First-principles data

a-LuTaO4/GaN by dielectric-dependent PBE0 (remark: a learned potential made the glass) => calculated insulator gap 5.969 eV
HfH2 on GaP(110) by r2SCAN meta-GGA => interface energy 0.80 J/m²
TiW(110) [Fd-3m] [bcc (110)]/BaSiN2(010) [Cmce] stack by r2SCAN+rVV10 (remark: this method failed a lab check: work of separation) => work of separation 0.69 J/m²
As2O5(100) [P212121]/ZnSnAs2(100) [I-42d] stack by r2SCAN+rVV10 => work of separation 1.61 J/m², shortest distance across 1.96 Å, interface dipole 1.26 eV
Tl(0001) on top of Nb2O5(100) (B-type pentoxide structure) by r2SCAN+rVV10 (remark: this method failed a lab check: a work of adhesion's change between two substrates) => work of separation 0.52 J/m², work of adhesion (at most twice the metal's surface energy) 0.52 J/m², contact angle 83 degrees
RhSn2 on top of diamond(001) by r2SCAN meta-GGA => interface energy 4.35 J/m²
SrS2(112) [I4/mcm]/RbHoS2(10-14) [R-3m] stack by r2SCAN+rVV10 => work of separation 0.68 J/m², shortest distance across 2.76 Å, interface dipole 0.31 eV
Nb(110) on top of TiO2-terminated BaTiO3(001) (cubic perovskite structure) by r2SCAN+rVV10 (remark: this method failed a lab check: a work of adhesion's change between two substrates) => work of separation 3.13 J/m², work of adhesion (at most twice the metal's surface energy) 3.13 J/m², contact angle 75 degrees